DFT results

1. HfS2 in space group P-3m1 doped to 3.1×10²⁰ cm⁻³ with V on the Hf sublattice (2.08% of sites), bulk layered crystal, periodic array of neutral dopants, at the undoped r2SCAN+rVV10 lattice, no spin-orbit coupling: TASK on r²SCAN+rVV10 geometries (remark: not checked against measurements) mean energy of the majority-spin V d level in the conduction band relative to the VBM 2.31 eV, low-energy edge of the majority-spin vanadium d level in the conduction band, referenced to the valence band top 2.29 eV, top of the majority-spin V d level in the conduction band above the valence band edge 2.32 eV, occupation of the majority-spin V d level in the conduction band 0.0 %, share on V of the majority-spin V d level in the conduction band 37 %